When fluorite TiO2 (Fm-3m) is calculated with PBE+U (remark: doubtful: it includes the strain energy of another functional's geometry), the energy relative to the rutile structure is 257.8 meV/atom. We ran rigid-ion Morse (force field) on α-quartz GeO2 (P3221) and found that its energy relative to the rutile structure is 32.71 meV/atom. When tin(IV) oxide (P6222) is calculated with r2SCAN, the energy relative to the rutile structure is 508.6 meV/atom.